Compound & Space group & Functional & Remark & Result \\
\hline
BaAuSi2P3 & P21/m & TASK & - & hole mass (harmonic mean over directions) 0.423 m_e \\
Co2Ir2Sb4TeSe3 & P1 & SOGGA & doubtful & hole mass (harmonic mean over directions) 0.313 m_e \\
RbKAuBi & P2$_{1}$/m, no. 11 & HSE06 & doubtful & hole mass (harmonic mean over directions) 1.390 m_e \\
Cs2ZnSiTe4 & I-42m & r2SCAN+SOC & - & hole mass (harmonic mean over directions) 0.512 m_e \\
YBiO$_{2}$I$_{2}$ & P4mm, no. 99 & rVV10 & - & hole mass (harmonic mean over directions) 0.665 m_e; shear modulus (Hill average) 21.86 GPa; Young's modulus (Hill average) 54.85 GPa; elastic constant C11 111.2 GPa; elastic constant C12 35.76 GPa \\
Sr$_{2}$SeF$_{2}$ & I4/mmm, no. 139 & HLE17 & - & hole mass (harmonic mean over directions) 1.052 m_e \\
Li2AuI & Fm-3m & r2SCAN & - & hole mass (harmonic mean over directions) 0.144 m_e \\
InSe$_{3}$ & P1, no. 1 & rSCAN & doubtful & hole mass (harmonic mean over directions) 0.934 m_e \\
Be$_{3}$CdSe$_{2}$Te$_{2}$ & R3m, no. 160 & r2SCAN & - & hole mass (harmonic mean over directions) 0.372 m_e \\
Cs$_{3}$RbAu$_{2}$P$_{2}$ & Pm, no. 6 & r2SCAN & - & hole mass (harmonic mean over directions) 1.015 m_e \\
RbNaZn$_{2}$P$_{2}$ & P4mm, no. 99 & r2SCAN+D4 & - & hole mass (harmonic mean over directions) 0.493 m_e \\
Cs2CaMgF6 & Fm-3m & PBEsol & doubtful & hole mass (harmonic mean over directions) 1.810 m_e \\
Sb$_{2}$OSe$_{2}$ & Cmc2$_{1}$, no. 36 & PBEsol & - & hole mass (harmonic mean over directions) 0.442 m_e; highest zone-centre vibration of the computed cell 469.7 cm⁻¹ \\
YBiO$_{2}$S & P3m1, no. 156 & r2SCAN+rVV10 & - & hole mass (harmonic mean over directions) 0.654 m_e \\
RbHgBiBr$_{6}$ & P312, no. 149 & r2SCAN & doubtful & hole mass (harmonic mean over directions) 7.471 m_e \\
Cs2ThAu2Se4 & C2/m & HSE06 & doubtful & hole mass (harmonic mean over directions) 0.594 m_e \\
Ge2MgS2Te & P3m1 & PBEsol & - & hole mass (harmonic mean over directions) 0.453 m_e; shear modulus (Hill average) 26.30 GPa; Young's modulus (Hill average) 67.54 GPa; elastic constant C11 107.5 GPa; elastic constant C12 35.67 GPa \\
Cd4SbAsI2 & I-4 & r2SCAN & doubtful & hole mass (harmonic mean over directions) 0.665 m_e \\
BeZnTeSe & Pmc2$_{1}$, no. 26 & r2SCAN & - & hole mass (harmonic mean over directions) 0.410 m_e; highest zone-centre vibration of the computed cell 470.9 cm⁻¹; energy of mixing from BeZnTe2 and BeZnSe2 in the Pmc21 structure 41.74 meV/atom \\
NaRbTeSe & P3m1, no. 156 & r2SCAN & - & hole mass (harmonic mean over directions) 1.117 m_e \\
Hf$_{2}$N$_{2}$Se & Immm, no. 71 & GLLB-SC & - & hole mass (harmonic mean over directions) 0.343 m_e \\
SrTiIrIn & F$\bar{4}$3m, no. 216 & N12 & - & hole mass (harmonic mean over directions) 0.509 m_e \\
HgN$_{2}$ & C2/m, no. 12 & r2SCAN & - & hole mass (harmonic mean over directions) 0.504 m_e \\
BiAsTe$_{3}$ & P2$_{1}$/m, no. 11 & BLYP+D3 & - & hole mass (harmonic mean over directions) 0.526 m_e \\